{"formula": "As4O4SeTe", "sg": "C2/m", "xc": "PBE+D3(BJ)", "volume [Å3/atom]": 16.4}